DFT results

[LAK on r2SCAN geometries] amorphous ternary oxide containing gallium and zinc in a mole ratio of 5 to 1, O atom (bonded to 2 Ga and 1 Zn; 3.95 Å from the defect) at an O vacancy (charge +2; the missing O was bonded to 2 Ga and 2 Zn; nearest metals Ga at 2.2 Å, Ga at 2.4 Å, Zn at 2.5 Å, Zn at 2.8 Å and Ga at 3.4 Å) (remark: such values missed their lab check; a learned potential made the glass): ¹⁷O C_Q = 4.91 MHz
[HSE06 on r2SCAN geometries] amorphous In-Ga-Zn-O (In:Ga:Zn = 1:1:2), O atom (bonded to 2 In, 1 Ga and 1 Zn; 2.92 Å from the defect) at an O vacancy (charge +2; the missing O was bonded to 1 In, 1 Ga and 1 Zn; nearest metals In at 2.2 Å, Ga at 2.3 Å, Zn at 2.4 Å, Zn at 3.2 Å and Zn at 3.3 Å) (remark: such values missed their lab check; a learned potential made the glass): ¹⁷O C_Q = -3.09 MHz
[HSE06 on r2SCAN geometries] amorphous In-Ga-Zn-O (In:Ga:Zn = 3:2:1), O atom (bonded to 2 In and 1 Ga at 1.88 to 2.26 Å), defect-free, melt-quenched sample 5 (remark: such values missed their lab check; a learned potential made the glass): ¹⁷O C_Q = 4.87 MHz
[r2SCAN meta-GGA] amorphous ternary oxide containing indium and zinc in a mole ratio of 2 to 1, O atom (bonded to 1 In and 3 Zn; 3.63 Å from the defect) at an O vacancy (charge +2; the missing O was bonded to 2 In and 1 Zn; nearest metals Zn at 1.5 Å, In at 2.1 Å, Zn at 2.7 Å, In at 2.9 Å and Zn at 3.1 Å) (remark: such values missed their lab check; a learned potential made the glass): ¹⁷O C_Q = -2.19 MHz, electric field gradient asymmetry parameter = 0.79
[HSE06 on r2SCAN geometries] amorphous In-Ga oxide (In:Ga = 1:5), O atom (bonded to 1 In and 2 Ga at 1.89 to 2.18 Å), defect-free, quenched sample 4 (remark: such values missed their lab check; a learned potential made the glass): ¹⁷O C_Q = 5.27 MHz
[LAK on r2SCAN geometries] amorphous In-Ga-Zn-O (In:Ga:Zn = 2:3:1), O atom (bonded to 2 In and 1 Ga; 3.13 Å from the defect) at an O vacancy (charge +2; the missing O was bonded to 1 In and 2 Ga; nearest metals Ga at 1.9 Å, Ga at 2.3 Å, In at 2.5 Å, In at 3.0 Å and Ga at 3.2 Å) (remark: such values missed their lab check; a learned potential made the glass): ¹⁷O C_Q = 4.64 MHz
[HSE06 on r2SCAN geometries] amorphous Ga-Zn oxide (Ga:Zn = 1:2), O atom (neighbours Ga at 1.85 Å (which has 4 O), Zn at 1.90 Å (4 O), Zn at 1.97 Å (4 O); 3.88 Å from the defect) at interstitial H (charge -1; as H on metal; nearest metals Ga at 1.6 Å, Ga at 2.4 Å, Zn at 3.0 Å, Zn at 3.2 Å and Zn at 3.3 Å) (remark: such values missed their lab check; a learned potential made the glass; usually not the lowest form at this charge; includes a lasting rearrangement of the glass): ¹⁷O C_Q = -6.48 MHz, electric field gradient asymmetry parameter = 0.74
[LAK on r2SCAN geometries] amorphous In-Ga oxide (In:Ga = 1:2), O atom (bonded to 1 In and 2 Ga; 3.75 Å from the defect) at interstitial H (charge -1; as H on metal; nearest metals Ga at 1.7 Å, Ga at 1.9 Å, In at 3.3 Å, Ga at 3.4 Å and Ga at 3.4 Å) (remark: such values missed their lab check; a learned potential made the glass; usually not the lowest form at this charge): ¹⁷O C_Q = 4.44 MHz
[HSE06 on r2SCAN geometries] amorphous In-Ga-Zn-O (In:Ga:Zn = 4:1:1), O atom (bonded to 3 In and 1 Zn; 3.98 Å from the defect) at interstitial H (charge +1; as a hydroxyl; nearest metals In at 2.5 Å, Zn at 2.5 Å, In at 2.6 Å, In at 2.8 Å and In at 3.0 Å) (remark: such values missed their lab check; a learned potential made the glass): ¹⁷O C_Q = -2.97 MHz
[r2SCAN meta-GGA] amorphous In-Ga-Zn oxide (In:Ga:Zn = 1:3:6), O atom (bonded to 2 Ga and 1 Zn; 3.78 Å from the defect) at interstitial H (charge +1; as a hydroxyl; nearest metals Zn at 2.3 Å, Zn at 2.4 Å, Ga at 2.5 Å, Zn at 2.6 Å and Ga at 2.7 Å) (remark: such values missed their lab check; a learned potential made the glass): ¹⁷O C_Q = 5.46 MHz, electric field gradient asymmetry parameter = 0.55
[r2SCAN meta-GGA] amorphous In-Ga-Zn-O (In:Ga:Zn = 1:4:1), O atom (bonded to 3 Ga and 1 Zn; 2.61 Å from the defect) at an O vacancy holding two H (charge +2; as one H on metal and a hydroxyl; the missing O was bonded to 1 In, 1 Ga and 2 Zn; nearest metals Zn at 1.9 Å, Zn at 2.0 Å, Ga at 2.2 Å, In at 2.4 Å and Ga at 3.5 Å) (remark: such values missed their lab check; a learned potential made the glass; the structure isn't a minimum in HSE06): ¹⁷O C_Q = -3.87 MHz, electric field gradient asymmetry parameter = 0.66
[HSE06 on r2SCAN geometries] amorphous Ga-Zn oxide (Ga:Zn = 2:1), O atom (bonded to 2 Ga and 1 Zn; 2.60 Å from the defect) at an O vacancy holding two H (charge 0; as two H on metals; the missing O was bonded to 2 Ga and 1 Zn; nearest metals Ga at 1.7 Å, Zn at 1.8 Å, Ga at 2.1 Å, Ga at 3.0 Å and Ga at 3.3 Å) (remark: such values missed their lab check; a learned potential made the glass): ¹⁷O C_Q = 5.15 MHz
[LAK on r2SCAN geometries] amorphous In-Zn oxide (In:Zn = 1:5), O atom (bonded to 1 In and 3 Zn; 3.54 Å from the defect) at an O vacancy holding one H (charge +1; as H on metal; the missing O was bonded to 2 In and 2 Zn; nearest metals Zn at 2.0 Å, Zn at 2.0 Å, In at 2.2 Å, In at 2.9 Å and Zn at 3.2 Å) (remark: such values missed their lab check; a learned potential made the glass; the sign means little, as η is near 1): ¹⁷O C_Q = -2.17 MHz
[LAK on r2SCAN geometries] amorphous InGaZnO4, O atom (bonded to 1 Ga and 3 Zn; 3.92 Å from the defect) at interstitial H (charge +1; as a hydroxyl; nearest metals Ga at 2.3 Å, In at 2.5 Å, Zn at 2.5 Å, In at 2.8 Å and In at 3.4 Å) (remark: such values missed their lab check; a learned potential made the glass; includes a lasting rearrangement of the glass): ¹⁷O C_Q = -2.52 MHz
[HSE06 on r2SCAN geometries] glassy In2O3, O atom (neighbours In at 2.07 Å (which has 5 O), In at 2.12 Å (6 O), In at 2.15 Å (6 O); 2.21 Å from the defect) at an O vacancy (charge +2; the missing O was bonded to 3 In; nearest metals In at 2.0 Å, In at 2.1 Å, In at 2.2 Å, In at 3.4 Å and In at 3.6 Å) (remark: such values missed their lab check; a learned potential made the glass): ¹⁷O C_Q = 5.57 MHz, electric field gradient asymmetry parameter = 0.46
[HSE06 on r2SCAN geometries] amorphous ternary oxide containing indium and gallium in a mole ratio of 2 to 1, O atom (bonded to 3 In and 1 Ga; 2.39 Å from the defect) at an O vacancy (charge +2; the missing O was bonded to 2 In and 1 Ga; nearest metals Ga at 1.9 Å, In at 2.5 Å, In at 2.8 Å, In at 3.2 Å and In at 3.6 Å) (remark: such values missed their lab check; a learned potential made the glass; includes a lasting rearrangement of the glass): ¹⁷O C_Q = -3.57 MHz
[HSE06 on r2SCAN geometries] amorphous ternary oxide containing indium and zinc in a mole ratio of 1 to 1, O atom (neighbours In at 2.07 Å (which has 5 O), In at 2.21 Å (6 O), In at 2.26 Å (6 O), In at 2.51 Å (5 O); 2.67 Å from the defect) at an O vacancy (charge 0; the missing O was bonded to 4 In; nearest metals In at 1.4 Å, In at 2.0 Å, In at 2.4 Å, In at 2.5 Å and Zn at 3.3 Å) (remark: such values missed their lab check; a learned potential made the glass): ¹⁷O C_Q = -2.92 MHz, electric field gradient asymmetry parameter = 0.46
[r2SCAN meta-GGA] amorphous In-Ga-Zn-O (In:Ga:Zn = 2:1:1), O atom (bonded to 3 In; 3.59 Å from the defect) at two interstitial H from a split H2 (charge 0; as one H on metal and a hydroxyl; the metals nearest to either H are In at 1.7 Å, Zn at 2.5 Å, Ga at 2.6 Å, In at 2.6 Å and Ga at 3.0 Å) (remark: such values missed their lab check; a learned potential made the glass; the structure isn't a minimum in HSE06): ¹⁷O C_Q = 4.68 MHz, electric field gradient asymmetry parameter = 0.19
[r2SCAN meta-GGA] amorphous In-Ga-Zn-O (In:Ga:Zn = 1:1:4), O atom (bonded to 1 Ga and 3 Zn; 3.67 Å from the defect) at an O vacancy with one H 4.2 Å away (charge -1; as H on metal; the missing O was bonded to 1 In and 3 Zn; the metals nearest to the vacant site are Ga at 1.5 Å, In at 1.8 Å, Zn at 2.5 Å, Zn at 2.6 Å and Zn at 3.3 Å) (remark: such values missed their lab check; a learned potential made the glass; metals trap two of the electrons, and in HSE06 such forms are almost never as stable as charge +1): ¹⁷O C_Q = 4.07 MHz, electric field gradient asymmetry parameter = 0.49
[r2SCAN meta-GGA] amorphous ternary oxide containing indium and zinc in a mole ratio of 1 to 3, O atom (bonded to 4 Zn; 3.07 Å from the defect) at an O vacancy holding two H (charge 0; as two H on metals; the missing O was bonded to 4 Zn; nearest metals Zn at 1.7 Å, Zn at 2.0 Å, Zn at 2.5 Å, Zn at 3.1 Å and Zn at 3.4 Å) (remark: such values missed their lab check; a learned potential made the glass; includes a lasting rearrangement of the glass): ¹⁷O C_Q = 1.50 MHz, electric field gradient asymmetry parameter = 0.54
[LAK on r2SCAN geometries] glassy Ga2O3, O atom (bonded to 3 Ga; 3.15 Å from the defect) (the lower in coupling of 2 such) at an O vacancy holding two H (charge +2; as one H on metal and a hydroxyl; the missing O was bonded to 3 Ga; nearest metals Ga at 1.7 Å, Ga at 2.1 Å, Ga at 2.9 Å, Ga at 3.3 Å and Ga at 3.4 Å) (remark: such values missed their lab check; a learned potential made the glass): ¹⁷O C_Q = 4.40 MHz
[r2SCAN meta-GGA] amorphous In-Ga-Zn-O (In:Ga:Zn = 5:1:6), O atom (bonded to 1 In and 3 Zn; 3.11 Å from the defect) at an O vacancy (charge +2; the missing O was bonded to 2 In and 2 Zn; nearest metals In at 2.2 Å, Zn at 2.5 Å, Zn at 2.5 Å, Zn at 2.9 Å and Zn at 3.2 Å) (remark: such values missed their lab check; a learned potential made the glass; includes a lasting rearrangement of the glass; the sign means little, as η is near 1): ¹⁷O C_Q = 1.79 MHz, electric field gradient asymmetry parameter = 0.96
[r2SCAN meta-GGA] amorphous In-Ga-Zn-O (In:Ga:Zn = 2:1:3), O atom (bonded to 1 Ga and 3 Zn; 2.92 Å from the defect) at interstitial H (charge +1; as a hydroxyl; nearest metals Ga at 2.5 Å, In at 2.5 Å, Ga at 2.8 Å, Zn at 2.9 Å and In at 2.9 Å) (remark: such values missed their lab check; a learned potential made the glass): ¹⁷O C_Q = -2.79 MHz, electric field gradient asymmetry parameter = 0.52
[LAK on r2SCAN geometries] amorphous In-Ga-Zn-O (In:Ga:Zn = 3:1:1), O atom (bonded to 3 In and 1 Ga; 2.60 Å from the defect) at an O vacancy with one H 2.8 Å away (charge -1; as H on metal; the missing O was bonded to 3 In and 1 Ga; the metals nearest to the vacant site are Ga at 1.4 Å, In at 2.0 Å, In at 2.5 Å, In at 3.6 Å and Ga at 3.9 Å) (remark: such values missed their lab check; a learned potential made the glass; metals trap two of the electrons, and in HSE06 such forms are almost never as stable as charge +1): ¹⁷O C_Q = -2.56 MHz
[HSE06 on r2SCAN geometries] amorphous ternary oxide containing indium and gallium in a mole ratio of 3 to 1, O atom (bonded to 2 In and 2 Ga at 1.89 to 2.27 Å), defect-free, melt-quenched sample 7 (remark: such values missed their lab check; a learned potential made the glass): ¹⁷O C_Q = -2.36 MHz
[r2SCAN meta-GGA] amorphous ternary oxide containing gallium and zinc in a mole ratio of 1 to 1, O atom (bonded to 1 Ga and 3 Zn; 3.99 Å from the defect) at interstitial H (charge +1; as a hydroxyl; nearest metals Zn at 2.4 Å, Ga at 2.4 Å, Zn at 2.4 Å, Ga at 2.6 Å and Zn at 3.0 Å) (remark: such values missed their lab check; a learned potential made the glass): ¹⁷O C_Q = 3.93 MHz, electric field gradient asymmetry parameter = 0.20
[HSE06 on r2SCAN geometries] amorphous In-Ga-Zn-O (In:Ga:Zn = 1:2:1), O atom (bonded to 3 Ga at 1.83 to 1.91 Å), defect-free, melt-quenched sample 7 (remark: such values missed their lab check; a learned potential made the glass): ¹⁷O C_Q = 5.93 MHz
[LAK on r2SCAN geometries] amorphous In-Ga-Zn-O (In:Ga:Zn = 4:2:3), O atom (bonded to 2 In and 1 Zn; 2.65 Å from the defect) at an O vacancy with one H 2.2 Å away (charge -1; as H on metal; the missing O was bonded to 1 In, 1 Ga and 2 Zn; the metals nearest to the vacant site are Zn at 1.4 Å, Ga at 1.5 Å, Zn at 2.0 Å, In at 2.4 Å and Zn at 3.4 Å) (remark: such values missed their lab check; a learned potential made the glass; it may ionize in a larger cell; metals trap two of the electrons, and in HSE06 such forms are almost never as stable as charge +1): ¹⁷O C_Q = 5.52 MHz
[HSE06 on r2SCAN geometries] amorphous ternary oxide containing indium and zinc in a mole ratio of 5 to 1, O atom (bonded to 4 In; 2.81 Å from the defect) at interstitial H (charge -1; as H on metal; nearest metals In at 1.8 Å, In at 2.3 Å, In at 2.5 Å, In at 3.1 Å and In at 3.1 Å) (remark: such values missed their lab check; a learned potential made the glass; usually not the lowest form at this charge; includes a lasting rearrangement of the glass; the sign means little, as η is near 1): ¹⁷O C_Q = 2.53 MHz
[LAK on r2SCAN geometries] amorphous In-Ga-Zn-O (In:Ga:Zn = 2:1:2), O atom (bonded to 2 In and 1 Ga; 3.57 Å from the defect) at interstitial H (charge +1; as a hydroxyl; nearest metals In at 2.5 Å, In at 2.5 Å, In at 2.7 Å, Zn at 3.0 Å and In at 3.3 Å) (remark: such values missed their lab check; a learned potential made the glass): ¹⁷O C_Q = 4.51 MHz
[r2SCAN meta-GGA] amorphous ternary oxide containing indium and gallium in a mole ratio of 1 to 1, O atom (bonded to 2 In and 2 Ga; 3.29 Å from the defect) at an O vacancy with one H 3.2 Å away (charge -1; as H on metal; the missing O was bonded to 3 In and 1 Ga; the metals nearest to the vacant site are Ga at 1.7 Å, In at 1.8 Å, In at 2.5 Å, Ga at 3.6 Å and Ga at 3.7 Å) (remark: such values missed their lab check; a learned potential made the glass; metals trap two of the electrons, and in HSE06 such forms are almost never as stable as charge +1): ¹⁷O C_Q = 2.50 MHz, electric field gradient asymmetry parameter = 0.24
[r2SCAN meta-GGA] amorphous ternary oxide containing indium and zinc in a mole ratio of 1 to 2, O atom (bonded to 2 In and 2 Zn at 1.94 to 2.18 Å), defect-free, melt-quenched sample 7 (remark: such values missed their lab check; a learned potential made the glass): ¹⁷O C_Q = -2.16 MHz, electric field gradient asymmetry parameter = 0.44